First-principles data

At the HSE12s level, WRu8 [I4/mmm] shows an electronic density of states near the Fermi level (within about 0.2 eV) of 0.877 states/eV per atom. According to DFT-LDA, Co2 Ni1 Ti1 [P4/mmm, no. 123] has an electronic density of states near the Fermi level (within about 0.2 eV) of 0.974 states/eV per atom, an average Fermi velocity of 2.345 10⁵ m/s, a spin polarisation in the vicinity of the Fermi level of -51.47 % and a largest single-site spin moment (m_max) of 0.856 Bohr magnetons. At the HSE06 hybrid DFT level, Ba1 Cu1 Zn3 [Pm-3m, no. 221] (at the lattice parameters of BaPtZn3) shows an electronic density of states near the Fermi level (within about 0.2 eV) of 0.521 states/eV per atom, a polycrystalline shear modulus in the Voigt-Reuss-Hill approximation of 20.32 GPa, a Hill Young's modulus E_H of 50.89 GPa, an elastic stiffness c11 of 96.33 GPa, an elastic stiffness c12 of 3.22 GPa and an elastic stiffness c44 of 10.77 GPa. According to r2SCAN+D3(BJ), titanium diselenide [P63mc, no. 186] (biaxially strained by -3% in the (0001) plane, cell otherwise fixed) has an electronic density of states near the Fermi level (within about 0.2 eV) of 0.283 states/eV per atom, an E_strained − E_unstrained of 20.62 meV per atom and an average in-plane stress (σ_xx + σ_yy)/2 (tensile > 0) of -4.736 GPa. At the DFT (PBEsol) level, BaRh3Ni2 [P6/mmm] shows an electronic density of states near the Fermi level (within about 0.2 eV) of 1.251 states/eV per atom, a polycrystalline shear modulus in the Voigt-Reuss-Hill approximation of 64.14 GPa, a Hill Young's modulus E_H of 168.8 GPa, an elastic stiffness c11 of 217.9 GPa, an elastic stiffness c12 of 108.0 GPa and an elastic stiffness c13 of 115.9 GPa. According to DFT (PBEsol), ordered TiIn0.5Al0.5 [P4/mmm, no. 123] (under biaxial strain of +0.8% in the (100) plane) has an electronic density of states near the Fermi level (within about 0.2 eV) of 0.843 states/eV per atom, an average Fermi velocity of 3.084 10⁵ m/s, an E_strained − E_unstrained of 1.595 meV per atom and an average in-plane stress (σ_xx + σ_yy)/2 (tensile > 0) of 1.772 GPa. At the r2SCAN meta-GGA level, Co3 Mn3 Ni2 [Immm, no. 71] (under biaxial strain of +1% in the (100) plane) shows an electronic density of states near the Fermi level (within about 0.2 eV) of 1.057 states/eV per atom, a spin polarisation in the vicinity of the Fermi level of 6.81 % and a largest single-site spin moment (m_max) of 3.178 Bohr magnetons. According to rSCAN, Fe1 Mo1 Ta2 [Fm-3m, no. 225] has an electronic density of states near the Fermi level (within about 0.2 eV) of 0.330 states/eV per atom and an average Fermi velocity of 3.889 10⁵ m/s.